DFT results

r²SCAN+rVV10 run on bare InP(110), O atom (in O3Ru; bonded to Ru, and to In of the surface) of reacted RuO4 (split into O3Ru (on In and P) and O (on In and P)), coverage 0.68 per nm² (remark: other products may be lower) finished: length of the O–Ru bond = 1.71 angstrom, oxygen–indium bond distance to the surface = 2.29 angstrom, height relative to the topmost heavy atom of the surface before adsorption = 1.3 angstrom